Calculated properties

crystal & case & method & remark & Hf 4f7/2 BE shift from Hf with 4 bonded Cl neighbors in HfCl$_4$ vapor (WF of the adsorbate-free surface added) [eV] \\
\hline
pristine W(110) & Hf atom (bonded to 4 Cl, and to 4 W of the surface) of intact adsorbed HfCl4, coverage = 0.88/nm2 & PBEsol ΔSCF on r2SCAN+rVV10 geometries & not checked against measurements; less sure for a transition metal in a compound & -3.94 \\